Compound & Case & Method & Remark & Result \\
\hline
rock-salt GaN co-doped with 4.17 at.% Mg and 2.08 at.% Ta (cation basis) & 0 GPa, Ga$_{45}$Mg$_{2}$TaN$_{48}$ quasirandom supercell, single configuration & DFT (r2SCAN) & not checked against measurements & lattice constant a 4.230 angstrom \\
clean Pd(111) & C atom (bonded to H and 2 C, and to Pd of the surface; one of 5 alike) of intact adsorbed aniline, adsorbed at a surface density of 0.95 × 10¹⁴ per cm² & PBEsol ΔSCF on r²SCAN+rVV10 geometries & not checked against measurements & core-level C 1s binding-energy shift (relative to C bonded to H and 2 C in gaseous aniline, a mean over 5 such atoms, after adding the adsorbate-free surface's work function) -0.22 eV \\